Simulation summary

DFT-r2SCAN run on Cu₄Zn₈Sn in #139 finished: formation enthalpy = -0.02 eV per atom
r2SCAN+rVV10 run on KBe₂PuCl₈ in #148 finished: formation enthalpy = -2.04 eV per atom
DFT-r2SCAN run on Ca₂Au₂Sn in #127 finished: formation enthalpy = -0.78 eV per atom
DFT-r2SCAN run on La2Co2Te in P63/mmc finished: formation enthalpy = -0.70 eV per atom
DFT-r2SCAN run on Nb₂Te in #12 finished: formation enthalpy = -0.33 eV per atom
DFT-r2SCAN run on Hf₄ZnGe in #124 finished: formation enthalpy = -0.42 eV per atom
DFT-r2SCAN run on Sr7Al13 in P-3m1 finished: formation enthalpy = -0.29 eV per atom
DFT-r2SCAN run on La12MgFe6 in Im-3 finished: formation enthalpy = 0.14 eV per atom
DFT-r2SCAN run on Ca₂Au₅Ge₃ in #72 finished: formation enthalpy = -0.47 eV per atom
DFT-r2SCAN run on Fe₂Rh₅Al in #55 finished: formation enthalpy = -0.37 eV per atom
DFT-r2SCAN run on Zr₂Au₃Zn₅ in #36 finished: formation enthalpy = -0.37 eV per atom
r2SCAN+rVV10 run on Sr₃Rh₂Sb₃ in #63 finished: formation enthalpy = -0.91 eV per atom
DFT-r2SCAN run on ScMnRuSi₂ in #119 finished: formation enthalpy = -0.75 eV per atom
r2SCAN+rVV10 run on Ba₃Pd₂Bi₄ in #12 finished: formation enthalpy = -0.84 eV per atom
DFT-r2SCAN run on K₂(PF₆)F₂ in #12 finished: formation enthalpy = -2.72 eV per atom
DFT-r2SCAN run on TiCuAl in #38 finished: formation enthalpy = -0.37 eV per atom
r2SCAN+rVV10 run on AgMnTe₂ in #72 finished: formation enthalpy = -0.25 eV per atom
DFT-r2SCAN run on Mn₂Pd₈Si in #71 finished: formation enthalpy = -0.42 eV per atom
DFT-r2SCAN run on Pr₂H₄S in #166 finished: formation enthalpy = -1.14 eV per atom
DFT-r2SCAN run on Cs₂CeZnO₄ in #82 finished: formation enthalpy = -2.23 eV per atom
DFT-r2SCAN run on LiMnNpS₄ in #15 finished: formation enthalpy = -1.44 eV per atom
r2SCAN+U+rVV10 run on MgMn₃I₈ in #166 finished: formation enthalpy = -0.94 eV per atom
DFT-r2SCAN run on SrCaZn₂In₂ in #164 finished: formation enthalpy = -0.46 eV per atom
DFT-r2SCAN run on KSbClF₃ in #61 finished: formation enthalpy = -2.44 eV per atom